compound  symmetry  case  functional  remark  result
Ti3ZnCN  P-3m1  -  HSEsol  -  DOS within ~0.4 eV of E_F 0.305 states/eV per atom
Ga₂MnSrGe  P2/m  -  DFT (r2SCAN)  -  DOS within ~0.4 eV of E_F 0.407 states/eV per atom; DOS spin polarization near E_F 18.42 %; largest atomic spin magnetic moment 2.257 μB
TaTi₄N₄  I4/m  -  hybrid DFT (HSE06)  -  DOS within ~0.4 eV of E_F 0.296 states/eV per atom
GeSiCSn  I2₁2₁2₁  Sb_Sn defect, 1 out of 8  hybrid DFT (HSE06)  -  theoretical largest eigenvalue gap in the neighborhood of the Fermi level 0.728 eV; theoretical HOMO-LUMO gap 0.000 eV
Al₃Zn₅La₂  P4̄m2  neutral V_Al defect (4-fold site), 40-atom host supercell, chemical potentials taken from the elemental phases  SOGGA  doubtful: it includes the strain energy of another functional's geometry  ΔE_f 1.51 eV
T′-phase CuLa₂O₄  -  substitutional vanadium impurity at the copper site, 1 out of 5  DFT (r2SCAN)  -  a-axis lattice constant 4.043 Å; lattice parameter c 12.49 Å; average nearest-neighbor distance at the 4-coordinate dopant site 1.830 Å; volume change per atom 1.532 %
RuB₂  -  (110) film, ca. 7 Å thick, outermost boron exchanged for carbon  hybrid DFT (HSE06)  -  WF 5.58 eV
CdCu₂Ca₅  I4/mcm  neutral V_Cd defect, 32-atom host supercell, chemical potentials taken from the elemental phases  SG4  doubtful: it includes the strain energy of another functional's geometry  ΔE_f 1.20 eV
TaTiO₄  P2/c  (010) facet, 16.9 Å slab  hybrid DFT (HSE06)  doubtful: it includes the strain energy of another functional's geometry  E_surf 1.27 J/m²
V-phase AlSc₂Si₂  -  (100) facet, 9.8 Å slab  TM  -  WF 3.53 eV
Cs₂GeI₄  I4/mmm  neutral I_Ge defect, supercell of 35 atoms  DFT (PBEsol)  -  largest atomic spin magnetic moment 0.372 μB
Cu₂V  P6/mmm  (101̄0) facet, 17.9 Å slab  optB86b-vdW  -  WF 5.24 eV
Sn2S3Se  C2  -  r2SCAN0  -  theoretical largest eigenvalue gap in the neighborhood of the Fermi level 3.721 eV; theoretical HOMO-LUMO gap 3.721 eV
HfSnSe₃  P2₁/m  sheet, 2 layers thick  hybrid DFT (HSE06)  -  E_vac − E_CBM 4.65 eV
Bi₂SnLa  P4/mmm  -  AM05  -  DOS within ~0.4 eV of E_F 0.644 states/eV per atom
Hf₄N  Cmmm  -  PET-OMAD-S (machine-learned potential)  -  formation energy -0.79 eV/atom